| crystal | space group | case | theory | remark | result |
|---|---|---|---|---|---|
| monoclinic W2Ga2Al7 | C2/m | (010) face, 8.1 Å slab | rMS-RPBEl | - | D(E) averaged from about 0.2 eV below to about 0.2 eV above EF 0.522 states/eV per atom |
| monoclinic ordered Hf0.5Zr1.5S3 | C2/m | (010) face, 21.3 Å slab | SG4 | - | D(E) averaged from about 0.2 eV below to about 0.2 eV above EF 0.360 states/eV per atom |
| tetragonal BaInP | P4/nmm | - | r2SCAN | - | D(E) averaged from about 0.2 eV below to about 0.2 eV above EF 0.210 states/eV per atom |
| MgTi2Ir2 | - | (101) film, about 11 Å thick (on the ordered crystal's own axes), with Ru for the outermost Ir | r2SCAN | - | D(E) averaged from about 0.2 eV below to about 0.2 eV above EF 0.631 states/eV per atom |
| SrPtIn | P213 | (001) surface, 10.5 Å film | LDA | - | D(E) averaged from about 0.2 eV below to about 0.2 eV above EF 0.484 states/eV per atom |
| HfZr2C3 | P-3m1 | - | LDA | - | D(E) averaged from about 0.2 eV below to about 0.2 eV above EF 0.151 states/eV per atom |
| tetragonal TiNiGe2 | P4/nmm | (101) face, 10.1 Å slab | HSE06 | - | D(E) averaged from about 0.2 eV below to about 0.2 eV above EF 0.438 states/eV per atom |
| FeGa2Al6 | - | (10-10) film, about 12 Å thick (on the ordered crystal's own axes), with Zr for the outermost Al | r2SCAN | - | D(E) averaged from about 0.2 eV below to about 0.2 eV above EF 0.425 states/eV per atom; spin polarisation of the electronic states near the Fermi level -15.33 %; maximum spin magnetic moment on a single atom 1.428 μ_B |
| tetragonal BaIr2As2 | I4/mmm | (100) face, 8.1 Å slab | optB88-vdW | - | D(E) averaged from about 0.2 eV below to about 0.2 eV above EF 0.306 states/eV per atom |
| BaPt4Al4 | - | thin film exposing the (101) face, film thickness ~8 Å, plane indexed on the ordered lattice, In replacing the outermost Al atoms | LDA | - | D(E) averaged from about 0.2 eV below to about 0.2 eV above EF 0.481 states/eV per atom |
| tetragonal CaY2O2 | I4/mmm | (100) face, 5.8 Å slab | HSE06 | doubtful | D(E) averaged from about 0.2 eV below to about 0.2 eV above EF 0.399 states/eV per atom |
| rhombohedral CoNiAl6 | R3m | (11-20) face, 4.1 Å slab | r2SCAN | - | D(E) averaged from about 0.2 eV below to about 0.2 eV above EF 0.500 states/eV per atom; spin polarisation of the electronic states near the Fermi level -22.95 %; maximum spin magnetic moment on a single atom 2.055 μ_B |
| tetragonal Pd5Ag | P4/mmm | - | r2SCAN | - | D(E) averaged from about 0.2 eV below to about 0.2 eV above EF 1.594 states/eV per atom |
| tetragonal Rh2ZnIn2 | P4/mbm | - | vdW-DF2 | - | D(E) averaged from about 0.2 eV below to about 0.2 eV above EF 0.414 states/eV per atom |
| L12 TaRh3 | - | (111) face, 6.7 Å slab | HSE06 | - | D(E) averaged from about 0.2 eV below to about 0.2 eV above EF 0.699 states/eV per atom |
| monoclinic Ni3Si4 | C2/m | (001) face, 4.5 Å slab | r2SCAN | - | D(E) averaged from about 0.2 eV below to about 0.2 eV above EF 0.570 states/eV per atom |